r2SCAN+rVV10 predicts that h-AlN (layers fixed flat) with 16.7% In on the cation sublattice in fully substituted c-axis columns (fully relaxed Al$_{40}$In$_{8}$N$_{48}$ supercell) has an average Bader charge per Al atom of 2.52 e, an average Bader charge per In atom of 1.67 e and an average Bader charge per N atom of -2.38 e. r2SCAN+rVV10 gives Sc-substituted AlN in the layered hexagonal phase, kept flat, with Sc at 41.7% cation-site occupancy (-3% biaxial strain relative to the wurtzite phase's (0001) plane, one Al$_{28}$Sc$_{20}$N$_{48}$ SQS cell) an average Bader charge per Al atom of 2.51 e, an average Bader charge per Sc atom of 1.84 e and an average Bader charge per N atom of -2.23 e.